[PBEsol ΔSCF on r2SCAN+rVV10 geometries] dried a-SiO2 with strained, exposed Si atoms and 1.4 free OH groups per nm², surface O atom (bonded to 2 Si, and to Hf of the adsorbate; 0.6 Å below the adsorbate-free surface's top heavy atom) beside intact adsorbed HfCp(NMe2)3, surface coverage 0.69 nm⁻² (remark: its lab check passed, but had no case like this; one small patch, and a learned potential made the glass; the surface is metastable, as it has a lower form; partly dissociated, with a bond stretched by over 18%): core-level O 1s binding energy (from the vacuum level of the adsorbate-free surface, calibrated to one measured line) = 537.11 eV, core-level O 1s binding-energy shift (relative to the substrate's own line) = -1.07 eV
[PBEsol ΔSCF on r2SCAN+rVV10 geometries] clean α-Al2O3(0001), surface O atom (bonded to 5 Al; 2.2 Å below the adsorbate-free surface's top heavy atom; one of 2 alike) beside reacted AlHMe2 (split into CH3Al (on O), H (on Al) and CH3 (on Al)), surface coverage 0.73 nm⁻² (remark: its lab check passed, but had no case like this; other products may be lower): core-level O 1s binding energy (from the vacuum level of the adsorbate-free surface, calibrated to one measured line) = 535.84 eV, core-level O 1s binding-energy shift (relative to the substrate's own line) = 0.37 eV